DFT (r2SCAN) predicts that zinc-blende GaN (space group F-43m) has a bulk modulus B of 195 GPa. As measured, GaN (hexagonal) has a bulk modulus of 210 GPa (derived from measured elastic constants, Brillouin scattering).
rev-vdW-DF2 gives an ultrathin sheet of MoTeSe (space group C2/m) (1-layer-thick film) an electron band mass of 0.57 m_e.
DFT-PBE predicts that Ta4SiC3 (space group Pm-3m) has an electronic DOS in a window of about ±0.4 eV centered on the Fermi energy of 0.374 states/eV per atom and an E_mix (ref. TaC and TaSi, both Fm-3m) of 365.1 meV/atom.
HSE06@PBE predicts that the (100) surface plane of InGa4P5 (space group Imm2) (5.9 Å thin film) has an electron affinity χ of 4.62 eV.